First-principles data

| formula | system | theory | remark | atomic volume of the C solute (Voronoi) [Å^3] |
|---|---|---|---|---|
| C at the Ru(0001)/O-terminated α-quartz SiO2(0001) coincidence interface | most stable site, one solute atom per 0.82 nm², matched at 13:4 surface cells, rotated by 13.9°, SiO2 strained by -0.9% and -0.9% | r2SCAN | an idealized interface, with no sites tried inside the SiO2 | 10.1 |